Simulation summary

Q: What does r2SCAN meta-GGA give for La₂Ni₄PdGa₃ [P-4m2]?
A: The DOS at E_F is 0.67 per eV per atom.

Q: What does r2SCAN meta-GGA give for Zr₂S [Pnnm]?
A: The DOS at E_F is 0.55 per eV per atom.

Q: What does r2SCAN meta-GGA give for HfFeCo [Imma]?
A: The DOS at E_F is 0.62 per eV per atom.

Q: What does r2SCAN meta-GGA give for Ti3Pd7 [C2/m]?
A: The DOS at E_F is 0.56 per eV per atom.